First-principles data

crystal & theory & remark & zero-charge formation energy from bcc Mo and bcc W metals [eV] \\
\hline
Mo_W in free-standing monolayer 2H-WS$_{2}$ under 2% biaxial tensile strain & DFT-HSE06 & not checked against measurements & -0.20 \\